formula	space group	theory	result
GaGeSe	R3̄m	r2SCAN+rVV10	electron DOS mass mde 0.10 m_e; CB effective density of states at room temperature 8.5e+17 cm⁻³; energy separation to the next conduction band 1.02 eV; effective mass of holes 0.26 m_e; mdh* 0.53 m_e; effective density of states in the valence band at room temperature 9.6e+18 cm⁻³
Gd₄Ni₂Zn₃	P2/m	r2SCAN	nickel electric field gradient (Vzz) 5.85 ×10²¹ V/m²; asymmetry parameter of the electric field gradient at Ni 0.59; Ni quadrupolar coupling constant CQ (absolute value) 22.9 MHz; position of the highest-frequency peak in the nickel NQR spectrum 12.1 MHz